Computed values

With GGA-PBEsol, we obtain for the (100) facet of SnGe (tin germanide) [Pmna] (6.4-Å-thick slab passivated with hydrogen) a CBM depth below vacuum of 3.8 eV. With SevenNet-l3i5+D3(BJ) (machine-learned potential), we obtain for a (100)-oriented ZrSi$_3$O$_8$ surface [Cmmm] (t$_{film}$ = 9.1 Å) a surface formation energy of 1.4 J/m². Calculations on neutral V$_{\mathrm{C}}$ in a sheet of GeC (32-atom host supercell) with RPBE+D3 yield a vacuum work function of 4.0 eV. Calculations on a (11-20)-oriented CdHg$_2$SeTe$_2$ surface [P3m1] (t$_{film}$ = 6.9 Å) with r²SCAN yield an E$_{vac}$ − E$_{VBM}$ of 5.3 eV. With HSE06@PBE, we obtain for a (010)-oriented film of BaSnS$_2$ (barium tin sulfide) (~12 Å thick) a calculated lowest direct band-gap energy E$_{dir}$ of 2.521 eV. Calculations on the (100) facet of LiFeP (lithium iron phosphide) [P4/nmm] (t$_{film}$ = 9.1 Å) with GGA-PBEsol (remark: doubtful) yield a density of states within about 0.2 eV of the Fermi energy of 0.685 states/eV per atom. Calculations on the (11-20) surface of MgInAlO4 [R3m] (5.0 Å film) with r²SCAN yield a surface formation energy of 1.5 J/m². With GGA-PBEsol, we obtain for the (10-10) surface of NbSiC2 [P63mc] (8.3 Å film) (remark: doubtful: it includes the strain energy of another functional's geometry) a surface formation energy of 1.8 J/m².